Computed values

Compound  Space group  System  Method  Result
WSnO5  Pm, no. 6  -  DFT-PBEsol  shortest distance from O to its first shell of neighbours 1.799 Å; longest distance from O to its first shell of neighbours 2.168 Å
Bi2PbTe4  -  free-standing 2D crystal  DFT-PBE  electron affinity 4.44 eV